- hydrogen-terminated silicon (100)-(2×1) with singly capped dimer atoms and 0.8 × 10¹⁴ cm⁻² of chlorine in place of hydrogen, recoil ejection of Cl from the surface, T = 0 K, cell area A = 1.18 nm², outward recoil ⊥ surface, outermost Cl bound to 1 surface Si: DFT (r2SCAN) length of its Cl-Si bond to the surface (before the kick) 2.08 Å, Bader charge of the kicked Cl (before the kick) -0.76 e
- H/Si<sub>0.5</sub>Ge<sub>0.5</sub>(100)-(2×1) (1 H per dimer atom) + HCl (4.9 nm⁻²), recoil ejection of Cl from the surface, T = 0 K, cell area A = 1.22 nm², outward recoil ⊥ surface, outermost Cl bound to 1 surface Si: DFT (r2SCAN) length of its Cl-Si bond to the surface (before the kick) 2.04 Å, Bader charge of the kicked Cl (before the kick) -0.73 e